Computed values

According to hybrid DFT (HSE06), the cobalt(0001) surface (P6/mmm, hexagonal) (5.6 Å thick film) has a calculated electronic band gap of 0.00 eV. As measured, bulk Co (P63/mmc) has a band gap of 0 eV (a metal, no gap).
At the MACE-MPA-0 (machine-learned potential) level, BaGa<sub>2</sub>Al<sub>4</sub> (Cmmm, orthorhombic) shows a min. optical phonon freq. at Γ (imag. as negative) of -41.45 cm^-1.
At the optB88-vdW level, CrB-type niobium monoboride shows a D(E) averaged from about 0.2 eV below to about 0.2 eV above E<sub>F</sub> of 0.250 states/eV per atom and a ⟨v<sub>F</sub>⟩ of 5.581 10⁵ m/s.
According to DFT (r2SCAN), the point defect Sc<sub>Zn</sub><sup>0</sup> (site 1 of 2) in Sc<sub>4</sub>Zn<sub>3</sub>Al (R-3m, rhombohedral) (supercell size: 32 atoms) has an average outward displacement of the defect's nearest neighbors of 0.128 Å and a maximum atomic displacement in the host lattice of 0.187 Å.
At the hybrid DFT (HSE06) level, the InAl<sub>2</sub>P<sub>2</sub>As(10-10) surface (P6<sub>3</sub>mc, hexagonal) (3.5 Å thick film) shows a surface energy γ of 0.53 J m⁻².
At the DFT (PBEsol) level, the (100) surface of GaTaO4 (C2/m) (12.0 Å film) shows an E<sub>vac</sub> − E<sub>VBM</sub> of 4.67 eV.
According to SOGGA, the point defect As<sub>Si</sub> (site 2 of 3) in Y<sub>2</sub>Ir<sub>3</sub>AuSi<sub>4</sub> (C222, orthorhombic) (1 in every 12 substituted) has a D(E) averaged from about 0.4 eV below to about 0.4 eV above E<sub>F</sub> of 0.510 states/eV per atom.
At the DFT (PBEsol) level, the NbW<sub>4</sub>Mo(0 1 0) surface (Amm2, orthorhombic) (9.5 Å thick film) (remark: doubtful: the cells may differ in a second way, such as a distortion that only some of them made, so their differences needn't come from the stated change) shows a D(E) averaged from about 0.2 eV below to about 0.2 eV above E<sub>F</sub> of 0.820 states/eV per atom.
According to DFT (r2SCAN), the point defect Zr<sub>Ti</sub> in Sr<sub>3</sub>TiO<sub>5</sub> (I4/mcm, tetragonal) (1 in every 4 substituted) has a calculated largest energy gap near the Fermi level of 3.401 eV and a calculated energy of the lowest unoccupied state relative to the highest occupied state of 3.401 eV.
At the MS-PBEl level, Fe3Pt2Pd (P4/mmm) (remark: doubtful: it includes the strain energy of another functional's geometry) shows a formation enthalpy of -0.27 eV per atom.
At the DFT (r2SCAN) level, Ir4NiPdSi4 (C2/m, #12) shows a ρ of 12.50 g/cm^3, a nearest-neighbor distance averaged over all atoms of 2.389 Å, a length of lattice vector a of 12.13 Å, a lattice parameter b of 4.006 Å, a unit cell dimension c of 6.913 Å and a conventional unit cell angle β of 124.1 °.
At the DD-RSH-CAM level, the point defect Se<sub>S</sub> in MgZn<sub>3</sub>STe<sub>3</sub> (Amm2, orthorhombic) (1 in every 4 substituted) shows a calculated largest energy gap near the Fermi level of 1.797 eV and a calculated energy of the lowest unoccupied state relative to the highest occupied state of 1.797 eV.
At the rev-vdW-DF2 level, HfS<sub>2</sub>Br<sub>2</sub> (C2/m, monoclinic) shows a conduction-band effective mass of 1.23 m0.
At the HSE06+D3 level, a sheet of Sb2STe2 (Pm) (1 layer) shows a nearest-neighbor distance averaged over all atoms of 2.727 Å, a thickness excluding van der Waals radii of 7.535 Å, a length of lattice vector a of 4.114 Å and a lattice parameter b of 7.281 Å.
According to DFT (PBEsol), HfFe2Ge (Fm-3m) has an average volume per atom of 12.9 A^3/atom.
At the hybrid DFT (HSE06) level, the (10-10) surface of Fe2Si (P-62m) (16.7 Å film) (remark: doubtful: it includes the strain energy of another functional's geometry) shows a surface energy γ of 1.84 J m⁻².
According to DSH, the point defect Sr<sub>Sc</sub> in orthorhombic perovskite scandium aluminate (1 in every 8 substituted) has a total magnetization of the cell of 1 μB and a maximum site-projected spin moment of 0.332 μB.
At the r²SCAN-L level, Co5Se8 (I-4m2) shows a D(E) averaged from about 0.4 eV below to about 0.4 eV above E<sub>F</sub> of 0.641 states/eV per atom.
At the vdW-DF3-opt1 level, Co<sub>4</sub>GaSe<sub>8</sub> (F-43m, cubic) shows a D(E) averaged from about 0.4 eV below to about 0.4 eV above E<sub>F</sub> of 0.619 states/eV per atom.
According to DFT (r2SCAN), the HfTiGe<sub>4</sub>(0 1 0) surface (Amm2, orthorhombic) (5.6 Å thick film) has a D(E) averaged from about 0.2 eV below to about 0.2 eV above E<sub>F</sub> of 0.637 states/eV per atom.
According to r²SCAN+D4, a neutral Se vacancy (site 3 of 4) in Cd3HgSe4 (Pm) (32-atom cell, from the pure elements) (remark: doubtful: it includes the strain energy of another functional's geometry) has an E<sub>form</sub> of 2.06 eV.
At the DFT (r2SCAN) level, the point defect Lu<sub>V</sub> in B2 VRu (Pm-3m, cubic) (12.5% Lu-doped) (remark: doubtful) shows a spin polarization around the Fermi energy of 57.81 %, a total magnetization of the cell of 5.573 μB and a maximum site-projected spin moment of 1.317 μB.
According to DFT (r2SCAN), the point defect P<sub>C</sub> in Nb<sub>2</sub>CN (P6<sub>3</sub>/mmc, hexagonal) (1 in every 8 substituted) has a D(E) averaged from about 0.4 eV below to about 0.4 eV above E<sub>F</sub> of 0.400 states/eV per atom.
At the AM05 level, MgZr<sub>9</sub>In<sub>2</sub> (P4/mmm, tetragonal) shows a D(E) averaged from about 0.4 eV below to about 0.4 eV above E<sub>F</sub> of 0.983 states/eV per atom.